Simulation summary

crystal  symmetry  method  constant-volume specific heat (Cv, 298 K) [kJ/(kg K)]
Y2PdO4  Pbca, No. 61  r2SCAN meta-GGA  0.401